Calculated properties

Rb6AuCuO2 in P-6m2 by PBEsol → density 4.010 g/cm³, mean distance to the nearest neighbour 2.870 Å, lattice constant a 7.487 Å, lattice constant c 6.869 Å, mean distance from the Rb site to its 2 nearest neighbours 2.651 Å
ScTaBi2Cl2 in P2/m, No. 10 by PBE+D3(BJ) → density 8.201 g/cm³, mean distance to the nearest neighbour 2.661 Å, lattice constant a 6.456 Å, lattice constant b 3.208 Å, lattice constant c 6.989 Å, β of the conventional cell 90.71 °
bct carbon in I4/mmm, No. 139 by LDA → density 3.427 g/cm³, mean distance to the nearest neighbour 1.507 Å, lattice constant a 4.329 Å, lattice constant c 2.484 Å, mean distance from the C site to its 4 nearest neighbours 1.534 Å; vs experiment: C (phase not stated): density 2.26 g/cm³ (293 K)
Nb2S5 in Pmmn, No. 59 by PBEsol → density 3.046 g/cm³, mean distance to the nearest neighbour 2.254 Å, lattice constant a 4.565 Å, lattice constant b 14.50 Å, lattice constant c 5.703 Å, mean distance from the S site to its first shell of neighbours 2.381 Å
CsCl-type LiAu in Pm-3m by PBE → density 10.97 g/cm³, mean distance to the nearest neighbour 2.716 Å, lattice constant a 3.137 Å, mean distance from the Li site to its 8 nearest neighbours 2.716 Å
TaAl in Pm-3m, No. 221 by PBE → density 10.29 g/cm³, mean distance to the nearest neighbour 2.793 Å, lattice constant a 3.225 Å, shortest distance from Al to another atom 2.793 Å
trigonal elemental selenium by PBE+D3(BJ) → density 5.365 g/cm³, mean distance to the nearest neighbour 2.444 Å, lattice constant a 4.061 Å, lattice constant c 5.134 Å, shortest distance from Se to another atom 2.444 Å; vs experiment: density 4.79 g/cm³ (hexagonal (metallic)), a = 4.36, c = 4.96 Å (γ)
InBAl2P4 in Pmm2, No. 25 by PBEsol → density 3.333 g/cm³, mean distance to the nearest neighbour 2.197 Å, lattice constant a 3.709 Å, lattice constant b 7.600 Å, lattice constant c 5.364 Å, mean distance from the B site to its 4 nearest neighbours 2.061 Å